OFR2 gives LaAl3S6 (R3) (remark: doubtful: the cell and its end members may not have kept one structure) an alloy formation enthalpy from the R3̄c parent compounds La₂S₃ and Al₂S₃ of 79.13 meV atom⁻¹.